Computed values

[ωB97X-D3(BJ)] initial adduct of HfI4 with Si(OH)2(OSiH3)2 in their gas-phase reaction to form Hf(OSi(OH)(OSiH3)2)I3 and HI, singlet; second reactant: a molecular model of a geminal silanol; surface modeled: silica: entropy at 298 K and 1 bar relative to the separated reactants = -215.8 J/(mol K), Hf-O distance (additional bond between the two reactants) = 2.32 Å, Hf-O Mayer bond order (additional bond between the two reactants) = 0.29, total Hirshfeld charge on the first reactant's atoms = -0.21 e
[ωB97X-D3(BJ)] the reactant complex of the gas-phase reaction Mo(MeCp)(CO)2(NO) + C6H5OH → Mo(OC6H5)(CO)2(NO) + MeCpH, singlet; second reactant: a molecular model of a phenolic hydroxyl; surface modeled: an oxidised carbon mask, or a resist; MeCpH: 1-methylcyclopentadiene: entropy at 298 K and 1 bar relative to the separated reactants = -183.0 J/(mol K), total Hirshfeld charge on the first reactant's atoms = 0.00 e
[ωB97X-D3(BJ)] reactant-complex minimum on the gas-phase potential energy surface for the oxidative addition Pt(CH3)2 + SiH2Cl2 → Pt(SiH2Cl)(CH3)2Cl, spin multiplicity 1: entropy at 298 K and 1 bar relative to the separated reactants = -161.8 J/(mol K), Pt-H distance (additional bond between the two reactants) = 1.66 Å, Pt-H Mayer bond order (additional bond between the two reactants) = 0.52, total Hirshfeld charge on the first reactant's atoms = 0.14 e
[ωB97X-D3(BJ)] the reactant complex of the gas-phase reaction WF6 + Si(NH2)3 → WF5 + SiF(NH2)3, doublet; second reactant: a molecular model of a K centre, which is a threefold Si with an unpaired electron; surface modeled: silicon nitride: entropy at 298 K and 1 bar relative to the separated reactants = -127.6 J/(mol K), total Hirshfeld charge on the first reactant's atoms = 0.02 e, net spin population on the first reactant's atoms = 0.01
[ωB97X-D3(BJ)] the reactant complex of the gas-phase ligand exchange SnCl2 + Al(CH3)3 → Sn(CH3)Cl + Al(CH3)2Cl, singlet: entropy at 298 K and 1 bar relative to the separated reactants = -152.5 J/(mol K), Sn-Al distance (additional bond between the two reactants) = 2.85 Å, Sn-Al Mayer bond order (additional bond between the two reactants) = 0.29, total Hirshfeld charge on the first reactant's atoms = -0.03 e
[ωB97X-D3(BJ)] pre-reaction complex of the gas-phase protolysis MoCl4 + HN(CH3)2 → Mo(N(CH3)2)Cl3 + HCl, triplet electronic state: entropy at 298 K and 1 bar relative to the separated reactants = -170.2 J/(mol K), total Hirshfeld charge on the first reactant's atoms = -0.20 e, net spin population on the first reactant's atoms = 1.96
[ωB97X-D3(BJ)] the reactant complex of the gas-phase reaction MoOCl4 + Si(CH3)(OSiH3)3 → MoO(CH3)Cl3 + SiCl(OSiH3)3, singlet; second reactant: a molecular model of a methyl; surface modeled: a low-k organosilicate: entropy at 298 K and 1 bar relative to the separated reactants = -197.3 J/(mol K), Mo-O distance (additional bond between the two reactants) = 2.55 Å, Mo-O Mayer bond order (additional bond between the two reactants) = 0.16, total Hirshfeld charge on the first reactant's atoms = 0.08 e
[ωB97X-D3(BJ)] pre-reactive complex for gas-phase ligand exchange between MoO2Br2 and AlH3 to form MoH(O)2Br and AlH2Br, spin multiplicity 1: entropy at 298 K and 1 bar relative to the separated reactants = -153.4 J/(mol K), Mo-Al distance (additional bond between the two reactants) = 2.85 Å, Mo-Al Mayer bond order (additional bond between the two reactants) = 0.22, O-Al distance (additional bond between the two reactants) = 1.93 Å, O-Al Mayer bond order (additional bond between the two reactants) = 0.53, total Hirshfeld charge on the first reactant's atoms = 0.12 e